First-principles data

CaMg3F8 [Immm] by PBEsol+D3(BJ) (remark: doubtful: it includes the strain energy of another functional's geometry) -> energy of mixing from MgF2 and CaF2 in the P42/mnm structure 28.40 meV/atom